CdZnTe2 (Cm) was studied in r2SCAN+rVV10, where its nearest neighbours (Zn–Te) equals 2.63 Å and its nearest neighbours (Cd–Te) equals 2.79 Å.